Simulation summary

* Al2PAs [P3m1]: DFT (LDA) calculated band gap 1.61 eV
* zinc-blende GaN [F-43m], +1.5% uniaxial strain along [111]: GLLB-SC calculated band gap 2.79 eV [experiment: unstrained GaN (cubic, F-43m): band gap = 3.3 eV]
* RbCdClBr₂ [P2₁/m], under biaxial strain of +1.5% in the (001) plane, other dimensions fixed: HISS calculated band gap 4.77 eV
* TiSiC₂ [P3m1], pressurized to 12 GPa: WC calculated band gap 1.06 eV
* Cs2MgPbTe4 [I-42m]: DFT (r2SCAN) calculated band gap 0.64 eV
* LaTeF [R-3m]: CAM-B3LYP calculated band gap 4.36 eV
* LaYO4 [Cm]: LC-ωPBE+SOC calculated band gap 11.04 eV
* ordered Sn₀.₅Ge₁.₅O₃ [R3]: hybrid DFT (HSE06) calculated band gap 3.94 eV
* CdSnGeO5 [C2/c]: HISS calculated band gap 4.71 eV
* Zr₂Ru₃GeSi₃ [Amm2]: PBEsol+DMFT calculated band gap 0.00 eV
* Mn₄CP [I422], at the lattice parameters of Mn₄BC: hybrid DFT (HSE06) calculated band gap 0.00 eV
* ZrTiBSe [R3m]: hybrid DFT (HSE06) calculated band gap 0.00 eV